Calculated properties

r2SCAN+rVV10 run on alarsite (AlAsO4), ε_biax = +1.5% in the (0001) plane finished: computed Eg = 4.92 eV
MACE-MPA-0 (machine-learned potential) run on ScMoN3 (Ama2), +3% biaxial strain in the (100) plane (remark: without LO-TO splitting) finished: maximum zone-center phonon frequency (no LO-TO splitting) = 779 cm⁻¹